{"formula": "amorphous In-Ga oxide (In:Ga = 1:5)", "case": "In atom (with a share of the trapped electrons; neighbours O at 2.15, 2.17 and 2.23 Å; nearest metal In at 2.86 Å; 3.82 Å from the defect) at interstitial H (charge -1; as a hydroxyl; nearest metals Ga at 2.5 Å, Ga at 2.6 Å, Ga at 2.8 Å, Ga at 3.0 Å and Ga at 3.2 Å)", "xc": "r²SCAN ΔSCF", "remark": "not checked against measurements; a learned potential made the glass; metals trap two of the electrons, and in HSE06 such forms are almost never as stable as charge +1; includes a lasting rearrangement of the glass; without the cell's charged background, about 0.2 eV higher per unit of positive charge", "In 3d XPS binding energy shift vs. the mean over In atoms in the defect-free film [eV]": -0.56}
{"formula": "amorphous InGaZnO_x (In/Ga/Zn molar ratio 1/1/4)", "case": "In atom (neighbours O at 2.10, 2.11, 2.16, 2.20, 2.40 and 2.48 Å; nearest metal Ga at 2.86 Å), pristine, quenched model 6", "xc": "HSE06 ΔSCF on r²SCAN geometries", "remark": "not checked against measurements; a learned potential made the glass", "In 3d XPS binding energy shift vs. the mean over In atoms in the defect-free film [eV]": -0.21}
{"formula": "amorphous In-Ga oxide (In:Ga = 2:1)", "case": "In atom (neighbours O at 2.09, 2.10, 2.12, 2.17 and 2.25 Å; nearest metal Ga at 3.03 Å; 2.55 Å from the defect) at an O vacancy (charge +2; the missing O was bonded to 3 In; nearest metals In at 2.3 Å, In at 2.6 Å, Ga at 2.9 Å, In at 3.3 Å and Ga at 3.4 Å)", "xc": "LAK ΔSCF on r²SCAN geometries", "remark": "not checked against measurements; a learned potential made the glass; without the cell's charged background, about 0.2 eV higher per unit of positive charge", "In 3d XPS binding energy shift vs. the mean over In atoms in the defect-free film [eV]": 0.23}
{"formula": "amorphous InGaZnO_x (In/Ga/Zn molar ratio 2/1/3)", "case": "In atom (neighbours O at 2.10, 2.11, 2.15, 2.27 and 2.41 Å; H at 1.90 Å; nearest metal In at 3.17 Å; 1.9 Å from the defect) at an O vacancy holding one H (charge -1; as H on metal; the missing O was bonded to 2 In and 2 Zn; nearest metals In at 2.2 Å, In at 2.3 Å, Zn at 2.4 Å, Ga at 2.9 Å and Zn at 3.0 Å)", "xc": "HSE06 ΔSCF on r²SCAN geometries", "remark": "not checked against measurements; a learned potential made the glass; it may ionize in a larger cell; metals trap two of the electrons, and in HSE06 such forms are almost never as stable as charge +1; without the cell's charged background, about 0.2 eV higher per unit of positive charge", "In 3d XPS binding energy shift vs. the mean over In atoms in the defect-free film [eV]": -0.34}